At the LAK level, Sc2S2Te (Immm) (remark: doubtful: it includes the strain energy of another functional's geometry) shows a formation energy from the elements of -1.87 eV per atom.

According to DFT-PBEsol, AgAlBaGe$_2$ (I$\bar{4}$m2) has a formation energy from the elements of -0.40 eV per atom.